Mg$_2$YPt$_9$ (space group P4/mmm, No. 123), Ag substitutional on Mg, 1 in every 4 substituted by PBEsol → average DOS within approximately ±0.4 eV of the Fermi level 0.800 states/eV per atom
ZrTiSe$_4$ (space group P2/m, No. 10), Re substitutional on Ti, 1 in every 4 substituted by HSE06+D3(BJ) → average DOS within approximately ±0.4 eV of the Fermi level 0.082 states/eV per atom, spin polarisation in the vicinity of the Fermi level -31.77 %, total magnetic moment per cell 2.985 μ_B, largest local magnetic moment (spin contribution) 1.904 μ_B
CdI2-type HfTe$_2$, Br substitutional on Te, 1 in every 18 substituted by SOGGA → average DOS within approximately ±0.4 eV of the Fermi level 0.308 states/eV per atom
In4NPAs2 (space group P-42m), neutral In vacancy, 32-atom cell by N12 → average DOS within approximately ±0.4 eV of the Fermi level 0.369 states/eV per atom